InPO₄ (No. 180) / HSE / theoretical smallest direct gap 5.180 eV
CuTlO2 (P-4m2) / MACE-MPA-0 (machine-learned potential) / shear modulus (Hill average) 18.50 GPa / Young's modulus (Hill average) 51.77 GPa / elastic constant C11 146.6 GPa / elastic constant C12 88.49 GPa / elastic constant C13 81.37 GPa / elastic constant C33 75.45 GPa
CoPt₂Mn (No. 139) / r2SCAN-L (remark: not the ground state) / magnetic moment 1.46 μB per atom
GaZnMn₄C₂ (No. 187) / r²SCAN / magnetic moment 1.23 μB per atom